DFT results

compound & symmetry & case & theory & surface energy [J/m2] \\
\hline
rhombohedral GeSe & R3m & (11-20) surface, 9.8 Å film & SevenNet-0 (machine-learned potential) & 0.2 \\